Crystal  Case  Method  Remark  Isotropic hyperfine parameter a(⁶⁹Ga) [MHz]  b(⁶⁹Ga) (axial hf term, A∥ = a + 2b) [MHz]
wurtzite gallium nitride  nitrogen antisite on the gallium site, charge -1, spin 1/2, about Cs symmetry, nucleus: Ga with 4 N at 1.92 to 1.99 Å, 2.75 Å from the atom with the most spin, mean of 2 alike  r2SCAN on HSE06 geometries  the isotropic part lacks core polarization; in a test radical the isotropic part was over 25% off the all-electron value  198  10.3
monoclinic gallium oxide  vacancy on the gallium sublattice, charge +2, spin 3/2, on the Ga site with 4 O at a mean 1.84 Å, about C1 symmetry, nucleus: Ga with 6 O at 1.85 to 2.22 Å, part of the defect, 3.5 Å from the atom with the most spin  PBEsol on HSE06 geometries  a lower, rearranged state exists; the state is in doubt; the ground state is unsure; the isotropic part lacks core polarization  -27.9  -0.26